{"formula": "Ag2HgSnS2Se2", "sg": "Fmm2", "case": "(001) in-plane biaxial strain of -1.2%", "xc": "HSE06", "calculated smallest direct gap [eV]": 0.671, "E_strained − E_unstrained [meV/atom]": 1.273, "mean in-plane stress (negative in compression) [GPa]": -0.606}
{"formula": "BaNiPF", "sg": "P4/nmm", "xc": "LDA", "density of states within about 0.2 eV of the Fermi energy [states/eV per atom]": 0.419}
{"formula": "BaMgTl3", "sg": "I-4m2", "xc": "mBEEF", "cell volume per atom [Å^3/atom]": 31}
{"formula": "InAl5PAs5", "sg": "Pmm2", "xc": "DD-r2SCANH", "calculated smallest direct gap [eV]": 2.224}
{"formula": "Mg3Ca", "sg": "Pm-3m", "case": "fixed Mg3Y cell", "xc": "LDA", "density of states within about 0.2 eV of the Fermi energy [states/eV per atom]": 0.628}
{"formula": "BaSrMgIn", "sg": "F-43m", "xc": "r²SCAN", "density of states within about 0.2 eV of the Fermi energy [states/eV per atom]": 0.775, "mean Fermi speed [10⁵ m/s]": 4.100, "directionally averaged bare plasma frequency [eV]": 3.800, "(ρλ)_avg over directions [10⁻¹⁶ Ω m²]": 17.29}
{"formula": "Sr2Ta2O7", "sg": "Cmcm", "xc": "PBEsol", "mean electronic dielectric constant ε∞": 4.517, "zero-frequency electronic refractive index (directional average)": 2.125}
{"formula": "Ca5NbO6", "sg": "C2/m", "xc": "HSE06", "remark": "doubtful: a missing or small moment may come from starting with too little spin, or none", "calculated energy gap [eV]": 0.0}